Simulation summary

| formula | symmetry | functional | result |
|---|---|---|---|
| Pt2AuGa | P4/mmm | DFT (r2SCAN) | calculated band gap with spin-orbit coupling 0.00 eV |
| monoclinic Ag2CuRhF6 | #14 | DFT (r2SCAN) | elastic constant (C44) 13.2 GPa; elastic constant (C55) 13.9 GPa; elastic constant (C66) 10.3 GPa; elastic constant (C15) 0.6 GPa; elastic constant (C25) -0.1 GPa; elastic constant (C35) 0.5 GPa |
| tetragonal Sc2Ru5GaB2 | #127 | DFT (r2SCAN) | interband ε2 (0.5 eV) 86; interband ε2 (0.75 eV) 51; interband ε2 (1 eV) 45; interband ε2 (1.25 eV) 21; interband ε2 (1.5 eV) 16; interband ε2 (2 eV) 12 |
| SrZnSi2 | Pnma | DFT (r2SCAN) | formation energy -0.35 eV/atom |